Formula  Space group  Case  Functional  Remark  Result
Bi2S2Se  R3m  -  r²SCAN+D3(BJ)  -  V/N 27.0 A^3/atom
Hg2Al2SeTe3  C2, No. 5  -  SG4  doubtful: it relaxed to a cell whose proportions differ from the given one's by over 8%  density of states within about 0.2 eV of the Fermi energy 0.245 states/eV per atom
Pb2Hg3S4Se  R3m, No. 160  -  DFT-HSE06  -  computed band gap 0.56 eV
MnCo  P4/mmm, No. 123  -  r²SCAN+SOC  not the ground state; doubtful  magnetic moment per atom 0.65 Bohr magnetons per atom
Fe3Rh2PtNi2  Cm, No. 8  -  DFT-PBEsol  -  density of states within about 0.2 eV of the Fermi energy 1.177 states/eV per atom; spin polarization near E_F -9.06 %; maximum spin magnetic moment on a single atom 2.760 μB
Y3Ir2AgIn3  P-62m  at 2 GPa  DFT-PBEsol  -  density of states within about 0.2 eV of the Fermi energy 0.635 states/eV per atom
BaYCu2Ga2  P-3m1, No. 164  +1.2% uniaxial strain along [1-100]  DFT-r2SCAN  -  V/N 22.9 A^3/atom
Bi2InS4I  C2/m  +3% biaxial strain in the (001) plane  DFT-r2SCAN  doubtful  directionally averaged hole effective mass (harmonic mean) 0.959 m₀